{"compound": "Sc4Se3SCl4(010)", "space_group": "P2/c, #13", "method": "r2SCAN+D4", "ionization energy [eV]": 6.50}
{"compound": "GaRbTe2(110)", "space_group": "I4/mcm, #140", "method": "r2SCAN+rVV10", "ionization energy [eV]": 3.09}
{"compound": "AlGaZnO4(001)", "space_group": "Imma, #74", "method": "r2SCAN meta-GGA", "ionization energy [eV]": 6.58}
{"compound": "BeK2S2(010)", "space_group": "Ibam, #72", "method": "r2SCAN meta-GGA", "ionization energy [eV]": 3.37}
{"compound": "Cu2GeO3(10-10)", "space_group": "P6_3/mmc, #194", "method": "r2SCAN meta-GGA", "ionization energy [eV]": 5.29}
{"compound": "ordered Rb0.5K0.5TaTeO6(100)", "space_group": "C222_1, #20", "method": "r2SCAN meta-GGA", "ionization energy [eV]": 6.55}
{"compound": "Al4HgO7(100)", "space_group": "C2/c, #15", "method": "r2SCAN meta-GGA", "ionization energy [eV]": 6.69}
{"compound": "Ba3K2F8(0001)", "space_group": "P-3m1, #164", "method": "r2SCAN+rVV10", "ionization energy [eV]": 5.59}
{"compound": "PaInO4(111)", "space_group": "P2/c, #13", "method": "r2SCAN meta-GGA", "ionization energy [eV]": 6.75}
{"compound": "AlMg2CaSrLiN4(101)", "space_group": "P2_1/m, #11", "method": "r2SCAN meta-GGA", "ionization energy [eV]": 2.73}
{"compound": "HfCaGeO5(100)", "space_group": "C2/c, #15", "method": "r2SCAN meta-GGA", "ionization energy [eV]": 6.73}
{"compound": "Al5Be4Cu3O16(-121)", "space_group": "P-1, #2", "method": "r2SCAN+U", "ionization energy [eV]": 6.88}